DFT results

formula & symmetry & case & theory & remark & result \\
\hline
BaRuV2O8 & P-3m1, #164 & Ta substituting for vanadium, substitution level 1/6 & r2SCAN meta-GGA & - & cell length a 5.560 Å; cell length c 7.136 Å; average bond length at the dopant site (4 nearest neighbors) 1.842 Å; volume change per atom 1.739 % \\
Ta4MnSi & P4/mcc & - & r2SCAN meta-GGA & - & cell length a 6.210 Å; cell length c 5.010 Å; crystallographic density Dx 13.87 g/cm³; average nearest-neighbor distance 2.563 Å; smallest interatomic separation 2.505 Å \\
Hg2OCl & P-1, #2 & N substituting for O, substitution level 1/8 & r2SCAN meta-GGA & - & cell length a 5.966 Å; unit cell dimension b 6.791 Å; cell length c 9.627 Å; volume change per atom 1.026 % \\
Hf3TaNb2C6 & C2/m, #12 & - & r2SCAN meta-GGA & - & cell length a 5.567 Å; unit cell dimension b 9.645 Å; cell length c 5.584 Å; crystallographic density Dx 11.44 g/cm³; average nearest-neighbor distance 2.257 Å; conventional unit cell angle β 109.4 degrees \\
ordered CaIrGa0.5Al0.5 & C2/c, #15 & - & r2SCAN meta-GGA & - & cell length a 8.342 Å; unit cell dimension b 13.94 Å; cell length c 5.904 Å; crystallographic density Dx 7.662 g/cm³; average nearest-neighbor distance 2.704 Å; conventional unit cell angle β 134.9 degrees \\
Cu2HgSnS2Te2 & Fmm2, #42 & Na substituting for Hg, substitution level 1/4 & r2SCAN meta-GGA & - & cell length a 8.367 Å; unit cell dimension b 8.374 Å; cell length c 11.71 Å; average bond length at the dopant site (4 nearest neighbors) 2.793 Å; volume change per atom -0.005 % \\
Ca2Pt6Pd2P & Cm, #8 & Ga substituting for Pt (8-fold site), substitution level 1/18 & r2SCAN meta-GGA & - & cell length a 5.307 Å; unit cell dimension b 17.51 Å; cell length c 4.247 Å; average bond length at the dopant site (8 nearest neighbors) 2.616 Å; volume change per atom -0.288 % \\
TiRu4Al3 & I4/mmm & Pt substituting for Ru, 1 in 16 & r2SCAN meta-GGA & - & cell length a 4.255 Å; cell length c 12.01 Å; average bond length at the dopant site (14 nearest neighbors) 2.799 Å; volume change per atom 0.271 % \\
MnFe3Ni8 & C2, #5 & Zn substituting for Fe (next to 12 Ni), substitution level 1/12 & DFT (PBEsol) & - & cell length a 4.934 Å; unit cell dimension b 4.935 Å; cell length c 10.95 Å; average bond length at the dopant site (12 nearest neighbors) 2.496 Å; volume change per atom 0.176 % \\
copper niobate & P-1, #2 & Au substituting for Cu, substitution level 1/4 & r2SCAN meta-GGA & not the ground state & cell length a 3.851 Å; unit cell dimension b 5.189 Å; cell length c 6.543 Å; average bond length at the dopant site (4 nearest neighbors) 2.112 Å; volume change per atom 2.034 % \\
infinite-layer CaCuO2 & - & Fe substituting for Ca, substitution level 1/8 & r2SCAN meta-GGA & - & cell length a 3.837 Å; cell length c 3.171 Å; average bond length at the dopant site (8 nearest neighbors) 2.337 Å; volume change per atom -0.324 % \\
ordered Mg0.375Zn0.625S0.625Se0.375 & Pm, #6 & Cl substituting for Se (site 3 of 3), substitution level 1/6 & r2SCAN meta-GGA & - & cell length a 6.878 Å; unit cell dimension b 3.974 Å; cell length c 12.98 Å; average bond length at the dopant site (4 nearest neighbors) 2.588 Å; volume change per atom 1.050 % \\